Within r²SCAN+rVV10, a surface Rh atom (bonded to 9 Rh, and to P of the adsorbate; 0.1 Å above the adsorbate-free surface's top heavy atom) beside intact adsorbed PCl3 on clean Rh(111) surface (adsorbed at a surface density of 1.01 × 10¹⁴ per cm²) (remark: at best metastable, as a reacted form is lower) is found to have a shortest bond length Rh-Rh of 2.68 Å, a longest bond length Rh-Rh of 2.76 Å and a bond length Rh-P (to the adsorbate) of 2.10 Å.